At the transition-state theory on optB88-vdW//r2SCAN+rVV10 level, the reaction MoCl5 → MoCl4* + Cl* at a full inhibitor layer of ethanol (bound by EtOH → C2H5O* + ½ H2; 5.7 per nm²), less one molecule per cell, on clean Ru(0001) surface (1.57 nm² surface unit cell, gas-phase pressure of 10 Pa) (remark: not checked against measurements; an unconfirmed saddle; the inhibitors move aside, over an unknown barrier; the product can fall back, so it assumes a further step that takes 1 s; with estimated vibrations) shows a log10 of the site-normalized net reaction rate in s⁻¹ at 250 °C, with competing channels neglected of -5.0, a log10 of the site-normalized net reaction rate in s⁻¹ at 400 °C, with competing channels neglected of -3.8 and a log10 of the site-normalized net reaction rate in s⁻¹ at 550 °C, with competing channels neglected of -2.9.
According to LAK + Landauer transport, the twin boundary in TaN (WC-type, twin plane (11-20)) (remark: the same calculation in r2SCAN missed its lab check on pure metals' clean boundaries; sensitive to the cell, as the crystal has few channels) has a resistance-area product of 312 fΩ m², an average reflection probability R of 90.0 % and a conductance per area from the Landauer formula of 0.002882 ×10¹⁵ S/m².
At the scalar-relativistic r2SCAN level, a neutral F atom interacting with a neutral Cs atom in vacuum (pair potential normalized to the Coulomb repulsion of the bare nuclei, lowest electronic state obtained) (remark: not checked against measurements) shows a screening function of the repulsive pair potential at 0.2 Å of 0.249, a screening function of the repulsive pair potential at 0.25 Å of 0.191, a screening function of the repulsive pair potential at 0.3 Å of 0.152, a screening function of the repulsive pair potential at 0.35 Å of 0.124, a screening function of the repulsive pair potential at 0.4 Å of 0.101 and a screening function of the repulsive pair potential at 0.45 Å of 0.0821.
According to ωB97M-V//ωB97X-D3(BJ), gaseous SiO(OH) (name: hydroxooxosilicon) (remark: not checked against measurements) has a vertical IP of 10.22 eV, an adiabatic ionization energy (AIE) of 9.10 eV, an electron affinity (vertical) of 2.25 eV, an AEA of 2.62 eV and a negative-ion vertical detachment energy of 2.93 eV.
At the r2SCAN on r2SCAN+rVV10 geometries level, a Br atom (bonded to Br) of intact adsorbed Br2 on Ir(111), with a quarter layer of O in fcc hollows (2×2) (coverage 0.98 per nm²) (remark: at best metastable, as a reacted form is lower) shows an atoms-in-molecules (AIM) charge on Br in the ground state of -0.17 e, an atoms-in-molecules (AIM) charge on Br with the core vacancy present and its charge counted of 0.08 e and a number of electrons gained by the adsorbate on core-hole formation from Bader analysis, which overestimates the charge transfer of 0.93.
At the HSE06 on r2SCAN geometries level, P-4m2 Si3Ge with 7.5×10²⁰ As atoms/cm³ occupying 6.25% of the Ge positions (ordered alloy phase, periodic dopants in the neutral charge state, undoped r2SCAN lattice vectors, spin-orbit effects omitted) (remark: not checked against measurements) shows a Fermi energy referenced to the CBM (RBA, dopant-free host, same electron density) of 0.404 eV and a g(E_F) of the undoped host in the rigid-band model at equal electron concentration of 4.1e+21 per eV per cm³.
At the LDA level, Al/Ta co-doped tetragonal HfO2 (P42/nmc) with 6.25% Al and 6.25% Ta on the cation sites (ε_xx = ε_yy = +2% referred to the polar phase's (001) plane, this phase's own lowest-energy orientation, one SQS realization, Hf28Al2Ta2O64) (remark: the same calculation in r2SCAN+rVV10 missed its lab check; the tetragonal cell is distorted, and is tetragonal only on average) shows a tr(ε^S)/3 (static, relative) of 36.2, an out-of-plane static permittivity at fixed strain, fourfold axis in plane of 37.6, a smallest eigenvalue of the static ε_r tensor at zero strain change of 17.6, an intermediate principal component of the static permittivity tensor (clamped) of 35.7 and a highest principal component of the static clamped-strain permittivity of 55.4.
At the r2SCAN+rVV10//rev-vdW-DF2 level, the CH3I/Mo(110) adsorption system (remark: the same calculation in rev-vdW-DF2 missed its lab check) shows an energy of adsorption (negative = exothermic) of -1.42 eV and a formation energy (gas-phase references: CH4, HI, H2) of -0.69 eV.